Calculated properties

## monoclinic HfO2 (P21/c), F on O's site next to F on O's site, charge -1, spin 1/2, on the O site with 3 Hf at a mean 2.08 Å and the O site with 3 Hf at a mean 2.08 Å, about C1 symmetry, nucleus: F with 3 Hf at 2.23 to 2.33 Å, 1 F at 2.28 Å and 2 O at 2.53 to 2.54 Å, part of the defect, 2.23 Å from the atom with the most spin
PBEsol on HSE06 geometries results
local spin population from Voronoi analysis: 0.018 electrons

## diamond cubic silicon (No. 227), O-vacancy pair (O_i–V_Si), charge +1, spin 1/2, about C2v symmetry, nucleus: Si with 4 Si at 2.36 Å, 5.74 Å from the atom with the most spin, mean of 4 alike
r²SCAN on HSE06 geometries results
local spin population from Voronoi analysis: 0.013 electrons

## beta-Si3N4 (P63/m), Mg on Si's site next to O on N's site, charge +1, spin 1, on the N site with 3 Si at a mean 1.74 Å, about C1 symmetry, nucleus: Si with 4 N at 1.71 to 1.74 Å, 4.12 Å from the atom with the most spin
r²SCAN on HSE06 geometries results
local spin population from Voronoi analysis: -0.004 electrons

## 4H-silicon carbide, interstitial Ti atom (Ti_i), 4H polytype, charge +3, spin 1/2, about Cs symmetry, nucleus: Ti with 6 C at 1.96 to 2.42 Å and 6 Si at 2.23 to 2.54 Å, part of the defect and with the most spin
r²SCAN on HSE06 geometries results
remark: a mean over unlike nuclei or directions
local spin population from Voronoi analysis: 0.598 electrons